Pb₄CdS₅ (I4/m, No. 87); GGA-PBEsol; elastic constant C13 19.66 GPa; elastic constant C33 137.7 GPa; elastic constant C44 17.24 GPa; Poisson's ratio (Hill average) 0.299; longitudinal speed of sound in a polycrystal 3.618 km/s; transverse speed of sound in a polycrystal 1.938 km/s
Co₇Pd₄Ni₃ (P3m1, No. 156); GGA-PBEsol; elastic constant C13 138.7 GPa; elastic constant C33 374.4 GPa; elastic constant C44 61.55 GPa; largest spin moment on one atom 1.841 μB; Poisson's ratio (Hill average) 0.331
GaB₃N₃P (P3m1, No. 156); GGA-PBEsol; elastic constant C13 84.01 GPa; elastic constant C33 666.0 GPa; elastic constant C44 144.1 GPa; Poisson's ratio (Hill average) 0.217; Vickers hardness (empirical estimate) 24.73 GPa; longitudinal speed of sound in a polycrystal 10.39 km/s
U2SbN2 (I4/mmm); GGA-PBEsol; elastic constant C13 71.91 GPa; elastic constant C33 151.8 GPa; elastic constant C44 31.11 GPa; largest spin moment on one atom 1.166 μB; Poisson's ratio (Hill average) 0.298; longitudinal speed of sound in a polycrystal 3.997 km/s
YPt₂Cu (I4/mmm, No. 139); GGA-PBEsol; elastic constant C13 134.7 GPa; elastic constant C33 231.1 GPa; elastic constant C44 64.75 GPa; Poisson's ratio (Hill average) 0.347; longitudinal speed of sound in a polycrystal 4.133 km/s; transverse speed of sound in a polycrystal 2.002 km/s
Hf₂CrIr (P4/mmm, No. 123); GGA-PBEsol; elastic constant C13 136.7 GPa; elastic constant C33 308.1 GPa; elastic constant C44 85.57 GPa; largest spin moment on one atom 1.012 μB; Poisson's ratio (Hill average) 0.336; longitudinal speed of sound in a polycrystal 4.254 km/s
IrCo₄Pt (P-3m1, No. 164); r²SCAN; elastic constant C13 131.9 GPa; elastic constant C33 411.7 GPa; elastic constant C44 89.44 GPa; largest spin moment on one atom 2.043 μB; Poisson's ratio (Hill average) 0.292; longitudinal speed of sound in a polycrystal 5.324 km/s
Ba₂Rh (P-3m1, No. 164); GGA-PBEsol; elastic constant C13 5.51 GPa; elastic constant C33 13.81 GPa; elastic constant C44 2.47 GPa; Poisson's ratio (Hill average) 0.321; longitudinal speed of sound in a polycrystal 1.919 km/s; transverse speed of sound in a polycrystal 0.986 km/s
FeCoPd2As2 (P-4m2); GGA-PBEsol; elastic constant C13 154.0 GPa; elastic constant C33 311.3 GPa; elastic constant C44 28.35 GPa; largest spin moment on one atom 0.153 μB; Poisson's ratio (Hill average) 0.390; longitudinal speed of sound in a polycrystal 5.003 km/s
CrPt₂Ni (P4/mmm, No. 123); HSE; elastic constant C13 145.8 GPa; elastic constant C33 286.5 GPa; elastic constant C44 107.7 GPa; largest spin moment on one atom 3.397 μB; Poisson's ratio (Hill average) 0.267
LiCuGa2Se4 (I-42m); GGA-PBEsol; elastic constant C13 43.16 GPa; elastic constant C33 75.66 GPa; elastic constant C44 30.08 GPa; Poisson's ratio (Hill average) 0.310
Sc₂VAlO₆ (R3, No. 146); GGA-PBEsol; elastic constant C13 130.3 GPa; elastic constant C33 252.9 GPa; elastic constant C44 77.93 GPa; largest spin moment on one atom 1.492 μB; Poisson's ratio (Hill average) 0.323
Zn₃SeTe₂ (P6₃mc, No. 186); GGA-PBEsol; elastic constant C13 30.40 GPa; elastic constant C33 106.2 GPa; elastic constant C44 20.03 GPa; Poisson's ratio (Hill average) 0.303; longitudinal speed of sound in a polycrystal 3.911 km/s; transverse speed of sound in a polycrystal 2.078 km/s
Rh12CoNi3 (P4/mmm); GGA-PBEsol; elastic constant C13 199.0 GPa; elastic constant C33 403.2 GPa; elastic constant C44 177.1 GPa; largest spin moment on one atom 1.849 μB; Poisson's ratio (Hill average) 0.274
SrLaAsS (R3m, No. 160); GGA-PBEsol; elastic constant C13 39.38 GPa; elastic constant C33 87.96 GPa; elastic constant C44 44.68 GPa; Poisson's ratio (Hill average) 0.242; longitudinal speed of sound in a polycrystal 4.637 km/s; transverse speed of sound in a polycrystal 2.705 km/s
HfTiTaPd (P4mm, No. 99); GGA-PBEsol; elastic constant C13 139.4 GPa; elastic constant C33 191.8 GPa; elastic constant C44 81.16 GPa; Poisson's ratio (Hill average) 0.378
Cs₂GeI₄ (I4/mmm, No. 139); GGA-PBEsol; elastic constant C13 5.67 GPa; elastic constant C33 27.25 GPa; elastic constant C44 2.36 GPa; Poisson's ratio (Hill average) 0.316
Mn₃CdGe₂ (P6/mmm, No. 191); r²SCAN; elastic constant C13 49.10 GPa; elastic constant C33 153.7 GPa; elastic constant C44 57.22 GPa; largest spin moment on one atom 3.293 μB; Poisson's ratio (Hill average) 0.249; longitudinal speed of sound in a polycrystal 4.412 km/s
MgTaNi₂ (P4/mmm, No. 123); GGA-PBEsol; elastic constant C13 72.28 GPa; elastic constant C33 170.6 GPa; elastic constant C44 51.72 GPa; Poisson's ratio (Hill average) 0.299; longitudinal speed of sound in a polycrystal 4.524 km/s; transverse speed of sound in a polycrystal 2.424 km/s
BaAuZnIn (R3m, No. 160); GGA-PBEsol; elastic constant C13 28.16 GPa; elastic constant C33 62.72 GPa; elastic constant C44 12.98 GPa; Poisson's ratio (Hill average) 0.328; longitudinal speed of sound in a polycrystal 3.037 km/s; transverse speed of sound in a polycrystal 1.536 km/s
Y₂Co₂In (P4/mbm, No. 127); r²SCAN (remark: doubtful: it relaxed to a cell whose proportions differ from the given one's by over 8%); elastic constant C13 62.44 GPa; elastic constant C33 104.7 GPa; elastic constant C44 56.10 GPa; largest spin moment on one atom 1.552 μB; Poisson's ratio (Hill average) 0.282; longitudinal speed of sound in a polycrystal 4.308 km/s
LaZnAsN (R3m, No. 160); GGA-PBEsol; elastic constant C13 58.74 GPa; elastic constant C33 87.92 GPa; elastic constant C44 37.57 GPa; Poisson's ratio (Hill average) 0.370; longitudinal speed of sound in a polycrystal 4.248 km/s; transverse speed of sound in a polycrystal 1.932 km/s
Fe5Al4Si (P4/mmm); r²SCAN (remark: doubtful: it relaxed to a cell whose proportions differ from the given one's by over 8%); elastic constant C13 53.56 GPa; elastic constant C33 134.0 GPa; elastic constant C44 138.0 GPa; largest spin moment on one atom 2.476 μB; Poisson's ratio (Hill average) 0.136; longitudinal speed of sound in a polycrystal 6.313 km/s
Hf₂CrN₃ (I4/mmm, No. 139); GGA-PBEsol; elastic constant C13 122.2 GPa; elastic constant C33 507.0 GPa; elastic constant C44 115.4 GPa; largest spin moment on one atom 2.294 μB; Poisson's ratio (Hill average) 0.248; longitudinal speed of sound in a polycrystal 6.204 km/s
ordered MgSe₀.₅Te₀.₅ (R-3m, No. 166); PBEsol+D4; elastic constant C13 34.66 GPa; elastic constant C33 107.6 GPa; elastic constant C44 41.90 GPa; Poisson's ratio (Hill average) 0.226; longitudinal speed of sound in a polycrystal 4.869 km/s; transverse speed of sound in a polycrystal 2.898 km/s
ordered In₀.₆Ga₀.₄P (I-4m2, No. 119); GGA-PBEsol; elastic constant C13 55.82 GPa; elastic constant C33 109.3 GPa; elastic constant C44 49.14 GPa; Poisson's ratio (Hill average) 0.276; Vickers hardness (empirical estimate) 5.788 GPa; longitudinal speed of sound in a polycrystal 5.205 km/s
FeGa₂Al₆ (P-62m, No. 189); GGA-PBEsol; elastic constant C13 60.77 GPa; elastic constant C33 115.8 GPa; elastic constant C44 44.79 GPa; largest spin moment on one atom 0.442 μB; Poisson's ratio (Hill average) 0.277; longitudinal speed of sound in a polycrystal 6.012 km/s
TaVGe (P-62m, No. 189); r²SCAN; elastic constant C13 137.9 GPa; elastic constant C33 282.8 GPa; elastic constant C44 133.1 GPa; largest spin moment on one atom 1.357 μB; Poisson's ratio (Hill average) 0.266; longitudinal speed of sound in a polycrystal 5.528 km/s
LaNiCu₂ (R3m, No. 160); GGA-PBEsol; elastic constant C13 55.16 GPa; elastic constant C33 138.9 GPa; elastic constant C44 18.79 GPa; Poisson's ratio (Hill average) 0.347; longitudinal speed of sound in a polycrystal 4.144 km/s; transverse speed of sound in a polycrystal 2.007 km/s
BeAg2SnS4 (I-4); GGA-PBEsol; elastic constant C13 60.61 GPa; elastic constant C33 83.85 GPa; elastic constant C44 25.85 GPa; Poisson's ratio (Hill average) 0.362; longitudinal speed of sound in a polycrystal 4.570 km/s; transverse speed of sound in a polycrystal 2.126 km/s
NbPo₂H (R3m, No. 160); rev-vdW-DF2; elastic constant C13 12.96 GPa; elastic constant C33 44.26 GPa; elastic constant C44 11.06 GPa; Poisson's ratio (Hill average) 0.267
CoNi₃Cu₂ (P4mm, No. 99); GGA-PBEsol; elastic constant C13 173.9 GPa; elastic constant C33 269.4 GPa; elastic constant C44 129.5 GPa; largest spin moment on one atom 1.665 μB; Poisson's ratio (Hill average) 0.311; longitudinal speed of sound in a polycrystal 5.902 km/s